- Y2MnAlO6 [R-3]: DFT (PBEsol) magnetic moment per atom 0.4 μB/atom
- ordered In₀.₅Ga₀.₅Se, freestanding sheet: DFT (PBEsol) (remark: doubtful) CBM depth below vacuum 4.4 eV
- CGe₃ [C2/m], (010) plane strained biaxially by +1%: DFT (PBE) atomic volume 18 Å3/atom
- arsenopyrite (iron arsenic sulfide), (100) plane strained biaxially by -1%: DFT (PBEsol) total energy per atom referenced to zero strain 4.127 meV per atom, average in-plane stress (tensile positive) -4.582 GPa
- ZrSe3, sheet: DFT-LDA (remark: doubtful: the gap is so narrow that the bands may be crossed or inverted) calculated E_g (direct) 0.390 eV
- FeS₄Ta [P6̄m2], (0001) plane strained biaxially by +3%: rev-vdW-DF2 calculated bandgap energy 0.0 eV
- MoNb₂W₂ [C2/m], (001) plane strained biaxially by -3%: DFT (PBEsol) near-Fermi-level density of states (DOS, window half-width ≈ 0.2 eV) 0.486 states/eV per atom, total energy per atom referenced to zero strain 31.91 meV per atom, average in-plane stress (tensile positive) -10.95 GPa
- Be₃HgS₂Se₂ [Pmm2], (010) plane strained biaxially by -1%: DFT (PBEsol) total energy per atom referenced to zero strain 1.978 meV per atom, average in-plane stress (tensile positive) -1.619 GPa